First-principles data

Fe2AlSb (No. 166)
functional: r2SCAN+rVV10
formation energy: -0.12 eV/atom

Fe3GaO6 (No. 155)
functional: r2SCAN+U
formation energy: -1.81 eV/atom

Ni3IrO5 (No. 6)
functional: r2SCAN+U
formation energy: -1.12 eV/atom

FeCoAl2 (No. 123)
functional: PBEsol
formation energy: -0.48 eV/atom

Ag3InHfO5 (No. 162)
functional: r2SCAN
formation energy: -1.66 eV/atom

AgNbO4 (No. 14)
functional: r2SCAN
formation energy: -1.61 eV/atom

Cr2InAs3 (No. 36)
functional: r2SCAN+rVV10
formation energy: -0.23 eV/atom

Li3Nb3Mo4B20 (No. 44)
functional: r2SCAN
formation energy: -0.57 eV/atom

Cr2BC (No. 63)
functional: r2SCAN
formation energy: -0.20 eV/atom

Te2S3 (No. 4)
functional: r2SCAN+rVV10
formation energy: 0.02 eV/atom

Ga4Bi3As (P-43m)
functional: r2SCAN+rVV10
formation energy: -0.06 eV/atom

SbAsSe4 (No. 12)
functional: r2SCAN+rVV10
formation energy: -0.14 eV/atom